Calculated properties

Calculations on the TS for the homogeneous vapor-phase exchange of ligands that converts RuH3(O)F and SiH4 into RuH4(O) and SiH3F (along the singlet reaction coordinate) with ωB97X-D3(BJ) yield a r_Ru–F (breaking bond) of 2.07 Å, a Mayer bond order (MBO) of the Ru–F bond being broken of 0.35, a r_Si–H (breaking bond) of 1.74 Å, a Mayer bond order (MBO) of the Si–H bond being broken of 0.37, a length of the forming Ru–H bond of 1.73 Å and a Mayer bond order (MBO) of the Ru–H bond being formed of 0.48. With ωB97X-D3(BJ), we obtain for the product complex for the gas-phase ligand-exchange reaction Ru(CH3)F4 + Al(CH3)3 → Ru(CH3)2F3 + Al(CH3)2F (spin-3/2 state) a r(Ru–F) of the scissile bond of 2.50 Å, a ruthenium-fluorine bond order from Mayer analysis for the bond that the reaction breaks of 0.11, a r(Al–C) of the scissile bond of 4.71 Å, an aluminum-carbon bond order from Mayer analysis for the bond that the reaction breaks of 0.00, a distance between the Ru and C atoms that become bonded in the reaction of 2.01 Å and a Ru-C Mayer bond order (bond formed by the reaction) of 1.10.